Computed values

compound & space group & system & method & remark & result \\
\hline
Ta$_{2}$N & P$\bar{3}$1m, No. 162 & S interstitial migration, ground state S_N with the N atom pushed out, fast direction lying in (001), p(H$_{2}$S) = p(H$_{2}$) = 1 bar, infinite dilution, compound formation suppressed & r2SCAN+rVV10 + harmonic transition-state theory on rescaled r2SCAN geometries and vibrations & not checked against measurements; the lowest interstitial has a host atom off its site, which may take a high barrier to reach; in the undisturbed crystal it would dissolve less, bind to vacancies more strongly and perhaps move faster; one saddle of the network is mostly a move of host atoms, with an assumed prefactor; reaching this path from the most stable site may cost more & log₁₀ of the permeability Φ (atoms m⁻¹ s⁻¹) at 100 °C -41.3; log₁₀ of the permeability Φ (atoms m⁻¹ s⁻¹) at 400 °C -14.2; log₁₀ of the permeability Φ (atoms m⁻¹ s⁻¹) at 800 °C -1.6 \\
AlN & - & defect pair of Be substituting for Al and Zn substituting for Al (BeAl–ZnAl), charge +1, spin 3/2, about Cs symmetry, nucleus: Al with 4 N at 1.87 to 1.89 Å, 1.89 Å from the atom with the most spin & DFT-HSE06 & a lower, rearranged state exists; a state with opposed spins is lower; the ground state is unsure; the isotropic part lacks core polarization & smallest-magnitude principal value of the ²⁷Al hyperfine tensor -7.34 MHz; principal ²⁷Al hyperfine coupling of second-largest magnitude -8.12 MHz; principal ²⁷Al hyperfine coupling of largest magnitude -8.35 MHz \\
Se at the coincidence interface of Cu(111) with bcc Ta(110) & - & one solute atom per 0.78 nm², matched at 14:10 surface cells, rotated by 10.2°, Ta strained by 3.1% and -2.7% & DFT-PBEsol & not checked against measurements; an idealized interface, with no sites tried inside the Ta & segregation energy at the most stable site, relative to a substitutional site in bulk Cu (negative = favorable segregation) -0.75 eV \\
monoclinic ZrO2 & P21/c & N on O's site next to Nb on Zr's site, charge +1, spin 1/2, on the O site with 3 Zr at a mean 2.09 Å, about C1 symmetry, nucleus: O with 3 Zr at 2.06 to 2.15 Å, 2.82 Å from the atom with the most spin & DD-PBE0 on HSE06 geometries & this charge is never the stable one & isotropic hyperfine parameter a for ¹⁷O -4.95 MHz; A$_{dip}$(¹⁷O) (A∥ = A$_{iso}$ + 2A_dip) -3.89 MHz; nuclear quadrupole coupling constant of ¹⁷O 0.59 MHz; spin density integrated over the atom's Voronoi cell 0.023 electrons \\
h-BN & - & defect pair of Be substituting for B and Be substituting for B (BeB–BeB), at the measured lattice, charge +1, spin 3/2, about C1 symmetry, nucleus: N with 2 B at 1.42 to 1.44 Å and 1 Be at 1.57 Å, 2.75 Å from the atom with the most spin & PBEsol on HSE06 geometries & - & ¹⁴N isotropic hyperfine coupling constant 1.46 MHz; dipolar hyperfine coupling T of ¹⁴N (A∥ = A$_{iso}$ + 2T) 3.95 MHz; ¹⁴N nuclear quadrupole coupling constant 3.02 MHz; spin density integrated over the atom's Voronoi cell 0.250 electrons \\
bare, unpassivated (100) TiN & - & C atom (in C6H18N3Sn; bonded to 3 H and N; one of 6 alike) of the adsorbed product of the step Sn(NMe2)4 → Sn(NMe2)3* + NMe2*, coverage 0.86 × 10¹⁴ cm⁻² & r2SCAN ΔSCF on r2SCAN+rVV10 geometries & not checked against measurements; the product may have lower forms & initial-state ΔBE of C 1s (reference: C bonded to 3 H and N in Sn(NMe2)4 vapor, work function of the adsorbate-free surface added) 0.15 eV \\
the reaction Si2H6* → 2 SiH3* on Ni-terminated δ-Ni2Si(100) (axes b < a < c) precovered with 2.9 CH2CHCH2 per nm² & - & 1.05 nm² cell & harmonic transition-state theory on rev-vdW-DF2 & this method missed its lab check on clean surfaces' barriers; the layer rearranges into a higher form than its reference, and a lower one may exist; it may split as it lands; only an estimate, as no saddle converged & log10 k$_{f}$(200 °C) in s⁻¹ 5.7; log10 k$_{f}$(300 °C) in s⁻¹ 7.0; log10 k$_{f}$(400 °C) in s⁻¹ 8.0 \\
amorphous Ga-Zn-O with Ga:Zn = 1:1 & - & O atom (bonded to 2 Ga and 1 Zn; 3.18 Å from the defect) at an O vacancy (charge +2; the missing O was bonded to 3 Ga; nearest metals Ga at 1.8 Å, Ga at 1.8 Å, Ga at 2.3 Å, Zn at 3.3 Å and Zn at 3.4 Å) & HSE06 on r2SCAN geometries & such values missed their lab check; a learned potential made the glass; includes a lasting rearrangement of the glass & electric quadrupole coupling constant C_Q of the O-17 nucleus 5.44 MHz \\
Ru & P63/mmc & cleavage through a sheet of Y on Ru sites in the (0001) plane, 3.95 Y per nm² or 1 per 4 primitive cells of the plane, neutral cell, cut between atomic planes 2.13 Å apart & r2SCAN+rVV10 on r2SCAN geometries & not checked against measurements & relaxed W$_{sep}$ (total for the two surfaces) 4.72 J/m^2 \\
Rh(acac)(CO)$_{2}$(a) → Rh(acac)(CO)(a) + CO(a) over Rh(211) carrying a preadsorbed O layer of 7.9 per nm² & - & 1.78 nm² cell, acac: acetylacetonate & r2SCAN+rVV10//rev-vdW-DF2 & the same calculation in rev-vdW-DF2 missed its lab check on clean surfaces' barriers; the surface itself rearranges; the slab's lower magnetic state isn't used & activation energy from the adsorbed reactant 0.56 eV \\
the aqueous cleavage of the Si-O bond of Si(CH3)(OH)2-OSi(OH)3 (a cluster model of a low-k organosilicate) by H2F3⁻ & - & 3 further explicit waters, etchant at 1 mol/L, associative path & ωB97M-V/C-PCM//B3LYP-D4 & this method missed its lab check; the change with temperature is unreliable & decadic logarithm of the Eyring–Polanyi rate per bond in s⁻¹ at 80 °C with etchant at 1 mol dm⁻³ 0.9 \\
bare CoSi2(111), ending in a Si-Co-Si trilayer & - & ordered monolayer of the amine C6H7N (R-NH2 → RNH2*, R = phenyl), 2-molecule cell, 4.1 molecules/nm² & r2SCAN+rVV10 on rev-vdW-DF2 geometries & this kind of calculation missed its lab check; such changes were mostly too negative; not every molecule is bonded to the surface & Φ$_{coated}$ − Φ$_{uncoated}$ -2.06 eV \\
clean Si$_{0.5}$Ge$_{0.5}$(001)-(2×1) surface, pseudomorphically strained to Si (−2.0% strain) & - & reaction AsH3(g) → AsH2* + H* (dissociative adsorption; AsH2 goes to the Si atom and H to the Ge atom) at the two atoms of one dimer (bare Si and bare Ge), A = 2.36 nm² per surface cell & r2SCAN+rVV10 & one random arrangement of the alloy & bond distance of the new As-Si bond in the product state 2.38 Å; bond distance of the new H-Ge bond in the product state 1.54 Å \\
Co & Fm$\bar{3}$m, No. 225 & kink in a step parallel to the [011] direction on the (100) facet, Co atom with coordination number 9 (cutoff 2.94 Å) on the unreconstructed (11 $\bar{2}$ 1) vicinal surface, kink spacing 7.3 Å, terrace width 9.0 Å & DFT-PBEsol & - & outward displacement from the bulk position normal to the vicinal surface 0.00 Å; average change from bulk in the lengths of bonds to neighboring atoms -0.6 %; mean energy of the filled d states (E$_{F}$ set to zero) -2.10 eV; atomic moment μ$_{at}$ 1.74 μB \\
SiO$_{2}$ film on the Si(001) substrate & - & C on Si's site with added H (charge -1; 3.8 Å into the Si from the interface; nearest its centre are C at 0.6 Å, H at 0.6 Å and Si at 2.1 Å) in a stack & PBEsol on HSE06 geometries & atoms' shifts narrowly missed their lab check; one small model of the interface & mean defect-induced chemical shift of the silicon 2p binding energy (initial state, 2 atoms, lower-valued of 2 environments at 2.1 Å from the defect centre) -0.06 eV; initial-state Si 2p core-level shift (CLS) in binding energy due to the defect for a single atom at 2.1 Å from its centre (higher in value of 2 inequivalent sites there) 0.08 eV; initial-state contribution to the defect-induced Si 2p binding-energy shift of an atom 2.7 Å from the defect's center -1.32 eV; defect-induced Si 2p BE shift without final-state effects (one atom 3.6 Å from the defect center, lower signed value of the 2 site types there) -0.29 eV; initial-state Si 2p core-level shift (CLS) in binding energy due to the defect for a single atom at 3.6 Å from its centre (higher in value of 2 inequivalent sites there) -0.21 eV; defect-induced Si 2p BE shift without final-state effects (one atom 3.7 Å from the defect center, lower signed value of the 2 site types there) -0.33 eV \\
a-In–Ga–Zn–O with cation ratio In:Ga:Zn = 1:1:2 & - & O atom (bonded to 1 In and 2 Ga at 1.85 to 2.24 Å), quenched, defect-free, sample ID 7 & DFT-r2SCAN & such values missed their lab check; a learned potential made the glass & electric quadrupole coupling constant C_Q of the O-17 nucleus 4.36 MHz; asymmetry parameter η of the electric field gradient tensor 0.72 \\
gaseous Hf(iPr)(NMe2)3 & - & name: tris(dimethylamido)(isopropyl)hafnium & PBE0-D3(BJ)//ωB97X-D3(BJ) & not checked against measurements; the ion is at best metastable & adiabatic electron affinity (EA_a) -0.56 eV; anion vertical electron detachment energy (VEDE) 0.37 eV \\
Ir(111)/w-Al$_{0.67}$Sc$_{0.33}$N(0001)/Ir(111) capacitor in short circuit & - & 8 cation planes thick, ordered alloy with zigzag chains of the rarer cation, fcc Ir strained to fit the film, abrupt single-domain model, polarized from bottom to top, with one N moved from the film's outermost layer into the electrode at the bottom interface, one per 55 Å², neutral cell & RPBE on r2SCAN+rVV10 geometries & not checked against measurements & energy to transfer that N atom into the electrode 2.95 eV \\
(001) facet of monoclinic HfO$_{2}$ hydroxylated to 7.6 bridging OH sites per nm² & - & band of the Hf-Cl stretch of Cl bonded to Hf (one mode per cell) at the reacting site after the step O-H* + (O)2HfCl2* → (O)3HfCl* + HCl (earlier: HfCl4 binds at O-H and loses Cl as HCl, then the grafted group loses Cl as HCl to another O-H; one surface proton had also moved), in-plane cell area of 1.1 nm² & rev-vdW-DF2 & such values missed their lab check in r2SCAN+rVV10; the product may have lower forms & ν̃_harm 364 1/cm \\
the reaction SiCl4* → SiCl3* + Cl* on Ru/Si-terminated CsCl-type RuSi(110) precovered with 12.3 O per nm² & - & 0.97 nm² cell & harmonic transition-state theory on rev-vdW-DF2 & this method missed its lab check on clean surfaces' barriers; the surface itself rearranges; the layer rearranges into a lower form than its reference; an adsorbed state may be short-lived; the layer has a lower arrangement that the search missed; counts from the reactant's rearranged layer; the search may have missed a lower arrangement of the layer; may include a further rebuilding of the surface; only an estimate, as no saddle converged; may be too fast, as any rise to the separated fragments isn't counted; DFT didn't follow the whole path & log10 k$_{f}$(200 °C) in s⁻¹ -9.9; log10 k$_{f}$(300 °C) in s⁻¹ -5.9; log10 k$_{f}$(400 °C) in s⁻¹ -3.1 \\
Se-doped cubic BN (F-43m) with 6.25% of the N sites substituted (5.3×10²¹ cm⁻³) & - & non-SOC calculation, ordered array of neutral impurities, host at its undoped r2SCAN lattice constants & TASK on r2SCAN geometries & not checked against measurements & rigid-band Fermi level above the CBM of the pristine host at the same electron density 1.193 eV; rigid-band density of states at the Fermi level of the undoped host at the same electron concentration 7.5e+21 per eV per cm³ \\
Mo(N(CH3)2)4 adsorbed on Mo(110) precovered with 14.3 Al per nm² & - & 1.75 nm² cell & optB88-vdW//rev-vdW-DF2 & the same calculation in rev-vdW-DF2 missed its lab check on clean surfaces & surface binding energy of the adsorbate, E$_{b}$ (negative if bound) -1.14 eV \\
monoclinic HfO$_{2}$ of space group P21/c doped with Gd at a 12.5% cation-site fraction and F at a 6.25% anion-site fraction & - & fully relaxed, single Hf$_{28}$Gd$_{4}$O$_{60}$F$_{4}$ SQS & r2SCAN+rVV10 & - & mean Bader net atomic charge on gadolinium 2.21 e; mean Bader net atomic charge on hafnium 2.72 e; mean Bader net atomic charge on oxygen -1.36 e; mean Bader net atomic charge on fluorine -0.81 e \\
m-ZrO$_{2}$ (001) slab in vacuum (P21/c, 6 cation layers) & - & 2×1 in-plane supercell, bare slab, 2 Gd replacing Zr plus 1 O vacancy in a 54 Å² cell, dopants in the topmost cation layer & LDA on r2SCAN+rVV10 geometries & not checked against measurements & solution energy relative to bixbyite Gd$_{2}$O$_{3}$ and monoclinic ZrO$_{2}$ -0.323 eV per Gd; doping-induced shift of the dopant-side vacuum level relative to the far-side vacuum level -1.14 eV \\